Computed values

Calculations on Fe5Co5PtNi in Imm2 with GAM (remark: doubtful: it includes the strain energy of another functional's geometry) yield a formation energy per atom of -0.1 eV per atom.